## AuNaGe (space group Imm2), r2SCAN-relaxed structure, a < b < c
LAK results
ballistic conductance per area (across the (111) plane): 0.440 ×10¹⁵ S/m²

## indium zinc oxide (amorphous, 1 In per 2 Zn), O atom (bonded to 1 In and 3 Zn; 2.33 Å from the defect) at an O vacancy (charge +2; the missing O was bonded to 1 In and 3 Zn; nearest metals Zn at 2.0 Å, Zn at 2.2 Å, In at 2.4 Å, Zn at 2.7 Å and Zn at 3.3 Å)
r2SCAN meta-GGA results
remark: such values missed their lab check; a learned potential made the glass; includes a lasting rearrangement of the glass
quadrupole coupling C_Q of ¹⁷O: 1.91 MHz
field-gradient asymmetry η: 0.25

## Si dangling bond (backed by two Si and one O) with Sb in place of the Si near the interface of HfO2 on Si(001), at a depth of 0.5 Å in Si, measured from interface 1 between its upper (001) face and HfO$_{2}$
HSE06 hybrid DFT results
remark: one site in one model; one charge is only metastable; this method missed its lab check
transition level above valence band of Si (0/-1): 1.21 eV
transition level above valence band of Si (0/-2): 1.17 eV

## 4H-SiC (space group P6$_{3}$mc), iron substituting for silicon ($\mathrm{Fe_{Si}}$), 4H, charge state -1, S = 5/2, hexagonal Si site, approximately C_3v symmetry
HSE06 hybrid DFT results
net spin on all the C atoms: 0.77 electrons
net spin on all the Fe atoms: 3.96 electrons
net spin on all the Si atoms: 0.27 electrons

## gas-phase reaction TiEt → Ti + Et
a collision-limit estimate on ωB97M(2)//PBE0-D3(BJ) results
remark: not checked against measurements; a ground state's spin is unsure
log10 of an upper bound on the high-pressure rate constant in s⁻¹ (200 °C): -3.1
log10 of an upper bound on the high-pressure rate constant in s⁻¹ (300 °C): 0.3
log10 of an upper bound on the high-pressure rate constant in s⁻¹ (400 °C): 2.7

## Si-H cleavage by OH⁻(aq) in SiF$_{3}$-H, 3 additional explicit water molecules, 1 M etchant, associative mechanism
ωB97M-V/SMD//B3LYP-D4 results
remark: this method missed its lab check; no saddle was found, so a constrained structure stands in for it
electronic energy of the first transition state relative to the separated reactants (Si-O forms and H transfer): -16.2 kJ/mol

## zb-ZnO:Ca with Ca on 4.17% of cation sites, 0 GPa, Zn$_{46}$Ca$_{2}$O$_{48}$ quasirandom supercell, single configuration
HSE06 on r²SCAN+rVV10 geometries results
remark: this method missed its lab check
theoretical band gap (counting any defect levels): 2.55 eV

## 4H-SrTiO$_{3}$, zero applied stress
DFT-LDA results
remark: not checked against measurements; the 4H hexagonal cell's phonons weren't tested
energy relative to the perovskite phase: 491.7 meV per formula unit

## Al(CH$_{3}$)* + H* → Al* + CH$_{4}$* on the Ru(0001) surface
rev-vdW-DF2 results
remark: this method missed its lab check
activation barrier from the separately adsorbed reactants: 1.76 eV

## model Ru native oxide: disordered RuO$_{2}$ overlayer on Ru(0001), 3.8 OH per nm², reaction O-H* + Hf(NMe2)4 → O-Hf(NMe2)3* + HNMe2 (Hf(NMe2)4 = tetrakis(dimethylamido)hafnium) at a full inhibitor layer of (dimethylamino)trimethylsilane (bound by SiMe3(NMe2) + H* → SiC3H9* + C2H7N; 2.5 per nm²), less one molecule per cell,, surface cell area 1.57 nm², p = 10 Pa
transition-state theory on rev-vdW-DF2//r²SCAN+rVV10 results
remark: not checked against measurements; from a constrained structure, not a true saddle; its electronic state is in doubt; one patch of a glass that a learned potential made; the top may be a constrained point on the way into the layer; with estimated vibrations
log10 of the net rate per site in s⁻¹, ignoring competing reactions (150 °C): -1.2
log10 of the net rate per site in s⁻¹, ignoring competing reactions (250 °C): -1.6
log10 of the net rate per site in s⁻¹, ignoring competing reactions (350 °C): -1.9

## near-interfacial H_i defect in an a-Al$_{2}$O$_{3}$/a-InGaZn$_{4}$O$_{7}$ stack, depth 1.1 Å in a-Al$_{2}$O$_{3}$ from interface 1, 1 O bonds at charge +1, 1 Ga + 1 Zn bonds at charge -1, Fermi level at the a-InGaZn$_{4}$O$_{7}$ valence-band maximum, referenced to H$_{2}$ molecules
r2SCAN meta-GGA results
remark: one site in one model; its depth differs with its charge; not checked against measurements
formation energy (charge -1): 3.17 eV

## gas-phase fragmentation of the RuFCl$_{2}$⁻ anion to Cl⁻ and neutral RuFCl
ωB97M-V//ωB97X-D3(BJ) results
remark: not checked against measurements
dissociation energy at 0 K: 2.34 eV

## SiO$_{2}$ film on the Si(111) substrate in model 2, Si atom (bonded to 4 O at 1.61 to 1.63 Å; 1.4 Å into the amorphous SiO2 from the interface) in a stack
HSE06 ΔSCF results
remark: atoms' shifts narrowly missed their lab check; one small model of the interface; the frozen core made Si's shifts 12% too large in test molecules; includes this model's interface dipole
core-level Si 2p binding-energy shift (relative to the mean line inside the Si): 3.47 eV

## the gas-phase protolysis NbF5 + HCOOH → Nb(HCOO)F4 + HF
ωB97X-D3(BJ) results
activation entropy at 298 K and 1 bar (from separated reactants, singlet path): -176.2 J/(mol K)
zero-point contribution to the activation enthalpy (from separated reactants, singlet path): 1.6 kJ/mol

## formation of PtHCl2I(CO)2 from PtCl2(CO)2 and HI by gas-phase oxidative addition
PW6B95-D3(BJ)//ωB97X-D3(BJ) results
remark: the same calculation in ωB97M-V missed its lab check on transition metals' reaction enthalpies
reaction enthalpy at 298 K: 79.7 kJ/mol

## near-interfacial O_i defect in an a-Al$_{2}$O$_{3}$/a-InGaZnO$_{4}$ stack, 3.9 Å into the amorphous InGaZnO4 from interface 1, bonded to 1 Ga + 2 O at charge +2, bonded to 1 Ga + 2 In at charge -2
HISS results
remark: one site in one model; a metastable level in HSE06; the same calculation in HSE06 missed its lab check
transition level above valence band of amorphous InGaZnO4 (0/-1): 2.17 eV
transition level above valence band of amorphous InGaZnO4 (-1/-2): 2.43 eV